First-principles data

monoclinic HfO$_{2}$(010) film contacted on both sides by Mo(110), Hf atom (bonded to 6 O at 2.08 to 2.38 Å; 3.9 Å from the defect's centre; 2.8 Å into the monoclinic HfO2(010) from the electrode's outer plane) at H on O's site (1.8 Å into the monoclinic HfO2(010) from the electrode's outer plane) in a stack; r²SCAN ΔSCF (remark: atoms' shifts narrowly missed their lab check; one small model of the interface; atoms move off their sites; a final state screened by an electron from the metal, up to 1 eV under the poorly screened one; the oxide's binding energies are probably too high); shift in Hf 4f core-electron binding energy (CEBE) on going from HfF$_{4}$ gas (vacuum-level zero) to the solid (Fermi-level zero): -8.99 eV